First-principles data

* AlIn6N5As2 [R3m, rhombohedral]: DFT (PBEsol) volume 17.7 Å³ per atom